First-principles data

When hexagonal diamond Si (P63/mmc, #194) is calculated with r2SCAN, the 1/α at 30.4 nm (TDDFT) is 250.5 nm, the 1/α at 58.4 nm (TDDFT) is 92.5 nm, the R(30.4 nm) from TDDFT is 0.17 % and the R(58.4 nm) from TDDFT is 5.6 %.